Simulation summary

At the DFT-r2SCAN level, ScZr2Al6 (P6/mmm) shows a N(EF) of 0.34 per eV per atom.

According to DFT-r2SCAN, Sr3Mg7Ga4 (C2/m) has a N(EF) of 0.45 per eV per atom.